[transition-state theory on r2SCAN+rVV10] amorphous Si3N4 with 4.3 NH2 and 4.3 NH per nm², MoCl5 adsorbed on a full inhibitor layer of HCOOH (bound by HCOOH + NH2* → CHO2* + NH3; 4.3 per nm²), less one molecule per cell,, 1.16 nm² cell (remark: not checked against measurements; one patch of a glass that a learned potential made; the slab has a lower form; with estimated vibrations): Arrhenius activation energy of molecular desorption (400 °C) = 1.28 eV, log10 of the prefactor of molecular desorption in s⁻¹ (400 °C) = 17.6, log10 of the rate constant of molecular desorption in s⁻¹ (250 °C) = 5.3, log10 of the rate constant of molecular desorption in s⁻¹ (400 °C) = 8.1, log10 of the rate constant of molecular desorption in s⁻¹ (550 °C) = 9.8
[transition-state theory on optB88-vdW//r2SCAN+rVV10] bare W(110), tetrakis(tert-butoxo)hafnium adsorbed on a full inhibitor layer of butanethiol (bound by BuSH → C4H9* + S* + ½ H2; 2.7 per nm²), 1.48 nm² cell (remark: not checked against measurements; the inhibitors move aside, over an unknown barrier; with estimated vibrations): Arrhenius activation energy of molecular desorption (250 °C) = 1.18 eV, log10 of the rate constant of molecular desorption in s⁻¹ (150 °C) = 6.7, log10 of the rate constant of molecular desorption in s⁻¹ (250 °C) = 9.5, log10 of the rate constant of molecular desorption in s⁻¹ (350 °C) = 11.3
[transition-state theory on ωB97M-V//r2SCAN+rVV10] amorphous SiO₂ surface bearing 4.1 OH groups per nm², tris(tert-butoxy)(hydroxy)silane adsorbed, supercell area of 1.45 nm² (remark: not checked against measurements; one patch of a glass that a learned potential made; the slab has a lower form): Arrhenius activation energy of molecular desorption (250 °C) = 1.47 eV, log10 of the rate constant of molecular desorption in s⁻¹ (150 °C) = 2.2, log10 of the rate constant of molecular desorption in s⁻¹ (250 °C) = 5.6, log10 of the rate constant of molecular desorption in s⁻¹ (350 °C) = 7.8, log10 of the rate constant of molecular desorption in s⁻¹ (450 °C) = 9.5
[transition-state theory on rev-vdW-DF2//r2SCAN+rVV10] amorphous Al₂O₃ surface bearing 7.2 OH groups per nm², HfI4 adsorbed, supercell area of 1.11 nm² (remark: not checked against measurements; includes a surface proton's move; one patch of a glass that a learned potential made; the slab has a lower form): Arrhenius activation energy of molecular desorption (250 °C) = 1.84 eV, log10 of the rate constant of molecular desorption in s⁻¹ (150 °C) = -3.1, log10 of the rate constant of molecular desorption in s⁻¹ (250 °C) = 1.1, log10 of the rate constant of molecular desorption in s⁻¹ (350 °C) = 3.9, log10 of the rate constant of molecular desorption in s⁻¹ (450 °C) = 5.9
[transition-state theory on r2SCAN+rVV10] clean (0001) surface of ruthenium, tricarbonyl(trimethylenemethane)ruthenium adsorbed on a full inhibitor layer of butylamine (bound by BuNH2 → C4H10N* + ½ H2; 2.5 per nm²), less one molecule per cell,, supercell area of 1.57 nm² (remark: not checked against measurements; with estimated vibrations): Arrhenius activation energy of molecular desorption (250 °C) = 4.01 eV, log10 of the prefactor of molecular desorption in s⁻¹ (250 °C) = 18.2, log10 of the rate constant of molecular desorption in s⁻¹ (150 °C) = -29.6, log10 of the rate constant of molecular desorption in s⁻¹ (250 °C) = -20.5, log10 of the rate constant of molecular desorption in s⁻¹ (350 °C) = -14.3
[transition-state theory on r2SCAN+rVV10] amorphous HfO₂ surface bearing 6.7 OH groups per nm², 1,2,4-triazole adsorbed, supercell area of 1.19 nm² (remark: not checked against measurements; one patch of a glass that a learned potential made): Arrhenius activation energy of molecular desorption (250 °C) = 1.39 eV, log10 of the prefactor of molecular desorption in s⁻¹ (250 °C) = 17.3, log10 of the rate constant of molecular desorption in s⁻¹ (150 °C) = 0.7, log10 of the rate constant of molecular desorption in s⁻¹ (250 °C) = 3.9, log10 of the rate constant of molecular desorption in s⁻¹ (350 °C) = 6.1, log10 of the rate constant of molecular desorption in s⁻¹ (450 °C) = 7.6
[transition-state theory on rev-vdW-DF2//r2SCAN+rVV10] clean (110) surface of molybdenum, bis(diethylamino)silane adsorbed, supercell area of 1.12 nm² (remark: this method missed its lab check on desorption; crowded by its periodic images): Arrhenius activation energy of molecular desorption (250 °C) = 3.23 eV, log10 of the rate constant of molecular desorption in s⁻¹ (150 °C) = -18.0, log10 of the rate constant of molecular desorption in s⁻¹ (250 °C) = -10.6, log10 of the rate constant of molecular desorption in s⁻¹ (350 °C) = -5.6, log10 of the rate constant of molecular desorption in s⁻¹ (450 °C) = -2.0